K3PtO2 in Pnnm; r²SCAN; cohesive energy with SOC: 3.32 eV per atom
HfV(PO4)3 in R3c; r²SCAN; cohesive energy with SOC: 5.88 eV per atom
Li2Ta2O3F6 in P3121; r²SCAN; cohesive energy with SOC: 5.79 eV per atom
Rb3IrO6 in P4/mnc; r²SCAN; cohesive energy with SOC: 3.65 eV per atom
Ca3HfSi2O9 in P21/c; r²SCAN; cohesive energy with SOC: 6.56 eV per atom
Pt(PO4)(OH) in P-1; r²SCAN; cohesive energy with SOC: 4.59 eV per atom
LaRh2IrB in P4/mmm; r²SCAN; cohesive energy with SOC: 6.05 eV per atom
Li3Ca2PtO6 in C2/m; r²SCAN; cohesive energy with SOC: 4.64 eV per atom
WNiRh6 in C2/m; r²SCAN; cohesive energy with SOC: 5.55 eV per atom
Li2MnHfS4 in P2/m; r²SCAN; cohesive energy with SOC: 4.57 eV per atom
Rb3TaCl7 in P4/mbm; r²SCAN+rVV10; cohesive energy with SOC: 3.76 eV per atom
C12H36Cl2P4W in I-42m; r²SCAN+rVV10; cohesive energy with SOC: 3.91 eV per atom
K2HfS3 in Cmcm; r²SCAN+rVV10; cohesive energy with SOC: 4.61 eV per atom
ordered Hf2.5Zr1.5N in Ibam; r²SCAN; cohesive energy with SOC: 6.37 eV per atom
PtTi3S8 in R-3m; r²SCAN+rVV10; cohesive energy with SOC: 4.91 eV per atom
NaOsO3 in R3; r²SCAN; cohesive energy with SOC: 4.83 eV per atom
K2Ca2WO6 in C2/m; r²SCAN; cohesive energy with SOC: 5.40 eV per atom
Ca2CuWO6 in P21/c; r²SCAN; cohesive energy with SOC: 5.77 eV per atom
WNCl3 in P-1; r²SCAN+rVV10; cohesive energy with SOC: 4.29 eV per atom
Rb2Ta3Cl9 in C2/m; r²SCAN+rVV10; cohesive energy with SOC: 4.44 eV per atom
NaPt2S3 in P63mc; r²SCAN; cohesive energy with SOC: 4.08 eV per atom
(H3O)2HfF6 in P-3m1; r²SCAN+rVV10; cohesive energy with SOC: 4.34 eV per atom
Rb2Na2IrO4 in P21/c; r²SCAN; cohesive energy with SOC: 3.79 eV per atom
KOsCl6 in R-3; r²SCAN+rVV10; cohesive energy with SOC: 3.24 eV per atom
K2Cu2HfS4 in C2/m; r²SCAN; cohesive energy with SOC: 4.31 eV per atom
TaNb2O7F in Cmmm; r²SCAN; cohesive energy with SOC: 6.75 eV per atom
RbTaV2O8 in Pnma; r²SCAN; cohesive energy with SOC: 6.08 eV per atom
KNaPtF6 in P312; r²SCAN; cohesive energy with SOC: 3.71 eV per atom
MgNbIrCu in F-43m; r²SCAN; cohesive energy with SOC: 4.87 eV per atom
Ca2HfS4 in Pbam; r²SCAN; cohesive energy with SOC: 5.29 eV per atom
NaCaTiTaO6 in Pc; r²SCAN; cohesive energy with SOC: 6.40 eV per atom
LiTaO3 (lithium metatantalate) in P-1; r²SCAN; cohesive energy with SOC: 6.40 eV per atom